First-principles data

| Compound | System | Theory | Remark | Result |
|---|---|---|---|---|
| amorphous indium gallium oxide with an atomic In:Ga ratio of 1:1 | O atom (bonded to 1 In and 2 Ga; to 2 In and 1 Ga without the defect; 3.24 Å from the defect) at interstitial H (charge +1; as a hydroxyl; nearest metals Ga at 2.5 Å, In at 2.6 Å, Ga at 2.6 Å, Ga at 2.7 Å and In at 2.8 Å) | HSE06 on r2SCAN geometries | such values missed their lab check; a learned potential made the glass; includes a lasting rearrangement of the glass | quadrupole coupling C_Q of ¹⁷O 5.46 MHz |
| non-crystalline In–Ga–Zn oxide with [In]:[Ga]:[Zn] = 1:4:1 | O atom (bonded to 1 In and 2 Ga; 3.86 Å from the defect) at interstitial H (charge -1; as H on metal; nearest metals Ga at 1.8 Å, In at 1.9 Å, Ga at 2.8 Å, Ga at 3.0 Å and Zn at 3.2 Å) | LAK on r2SCAN geometries | such values missed their lab check; a learned potential made the glass; usually not the lowest form at this charge | quadrupole coupling C_Q of ¹⁷O 6.08 MHz |
| amorphous gallium zinc oxide with an atomic Ga:Zn ratio of 1:5 | O atom (bonded to 4 Zn; 2.95 Å from the defect) at an O vacancy with one H 2.1 Å away (charge -1; as H on metal; the missing O was bonded to 1 Ga and 2 Zn; the metals nearest to the vacant site are Ga at 1.4 Å, Zn at 1.7 Å, Zn at 1.7 Å, Zn at 2.9 Å and Ga at 3.2 Å) | HSE06 on r2SCAN geometries | such values missed their lab check; a learned potential made the glass; metals trap two of the electrons, and in HSE06 such forms are almost never as stable as charge +1 | quadrupole coupling C_Q of ¹⁷O 3.12 MHz |
| amorphous InGaZnO4 quenched at 270 K/ps | O atom (bonded to 2 Ga and 2 Zn; 3.68 Å from the defect) at interstitial H (charge -1; as a hydroxyl; nearest metals Zn at 2.3 Å, Zn at 2.4 Å, In at 3.0 Å, Ga at 3.0 Å and In at 3.0 Å) | HSE06 on r2SCAN geometries | such values missed their lab check; a learned potential made the glass; metals trap two of the electrons, and in HSE06 such forms are almost never as stable as charge +1 | quadrupole coupling C_Q of ¹⁷O -3.17 MHz |
| amorphous gallium zinc oxide with an atomic Ga:Zn ratio of 1:2 | O atom (bonded to 1 Ga and 3 Zn; 3.53 Å from the defect) at an O vacancy (charge 0; the missing O was bonded to 1 Ga and 2 Zn; nearest metals Ga at 1.5 Å, Zn at 1.5 Å, Zn at 2.1 Å, Ga at 3.2 Å and Zn at 3.4 Å) | HSE06 on r2SCAN geometries | such values missed their lab check; a learned potential made the glass | quadrupole coupling C_Q of ¹⁷O 3.51 MHz |
| amorphous indium zinc oxide with an atomic In:Zn ratio of 1:1 | O atom (bonded to 3 In and 1 Zn; 3.00 Å from the defect) at an O vacancy (charge 0; the missing O was bonded to 2 In and 2 Zn; nearest metals Zn at 1.7 Å, In at 1.8 Å, In at 2.1 Å, Zn at 2.3 Å and Zn at 3.0 Å) | HSE06 on r2SCAN geometries | such values missed their lab check; a learned potential made the glass | quadrupole coupling C_Q of ¹⁷O -1.93 MHz |
| amorphous indium gallium oxide with an atomic In:Ga ratio of 1:2 | O atom (bonded to 2 In and 1 Ga; 3.04 Å from the defect) at an O vacancy holding two H (charge +2; as one H on metal and a hydroxyl; the missing O was bonded to 2 In and 1 Ga; nearest metals Ga at 1.9 Å, In at 2.7 Å, Ga at 3.0 Å, Ga at 3.2 Å and In at 3.4 Å) | DFT (r2SCAN) | such values missed their lab check; a learned potential made the glass | quadrupole coupling C_Q of ¹⁷O 5.88 MHz; field-gradient asymmetry η 0.27 |
| amorphous In2O3 | O atom (bonded to 3 In; 3.34 Å from the defect) at an O vacancy (charge +2; the missing O was bonded to 4 In; nearest metals In at 2.1 Å, In at 2.3 Å, In at 2.6 Å, In at 2.7 Å and In at 3.3 Å) | LAK on r2SCAN geometries | such values missed their lab check; a learned potential made the glass | quadrupole coupling C_Q of ¹⁷O 3.79 MHz |
| amorphous indium zinc oxide with an atomic In:Zn ratio of 2:1 | O atom (bonded to 1 In and 3 Zn; 3.26 Å from the defect) at interstitial H (charge -1; as a hydroxyl; nearest metals Zn at 2.3 Å, Zn at 2.4 Å, Zn at 2.7 Å, In at 2.7 Å and In at 3.0 Å) | LAK on r2SCAN geometries | such values missed their lab check; a learned potential made the glass; it may ionize in a larger cell; metals trap two of the electrons, and in HSE06 such forms are almost never as stable as charge +1 | quadrupole coupling C_Q of ¹⁷O 2.63 MHz |
| amorphous In-Ga-Zn oxide (In:Ga:Zn = 2:1:1) | O atom (bonded to 2 In and 1 Zn; 3.45 Å from the defect) at an O vacancy holding one H (charge -1; as H on metal; the missing O was bonded to 1 In, 1 Ga and 1 Zn; nearest metals Ga at 1.5 Å, In at 1.9 Å, Zn at 2.4 Å, Ga at 3.4 Å and Ga at 3.6 Å) | DFT (r2SCAN) | such values missed their lab check; a learned potential made the glass; it may ionize in a larger cell; metals trap two of the electrons, and in HSE06 such forms are almost never as stable as charge +1 | quadrupole coupling C_Q of ¹⁷O 4.53 MHz; field-gradient asymmetry η 0.32 |
| non-crystalline In–Ga–Zn oxide with [In]:[Ga]:[Zn] = 2:1:3 | O atom (bonded to 4 Zn at 1.96 to 2.02 Å), quenched, defect-free, sample ID 4 | DFT (r2SCAN) | such values missed their lab check; a learned potential made the glass | quadrupole coupling C_Q of ¹⁷O -2.60 MHz; field-gradient asymmetry η 0.42 |
| amorphous gallium zinc oxide with an atomic Ga:Zn ratio of 5:1 | O atom (bonded to 3 Ga; 3.68 Å from the defect) at an O vacancy (charge +2; the missing O was bonded to 3 Ga; nearest metals Ga at 2.1 Å, Ga at 2.6 Å, Ga at 2.7 Å, Ga at 2.9 Å and Ga at 3.8 Å) | LAK on r2SCAN geometries | such values missed their lab check; a learned potential made the glass; includes a lasting rearrangement of the glass | quadrupole coupling C_Q of ¹⁷O 5.47 MHz |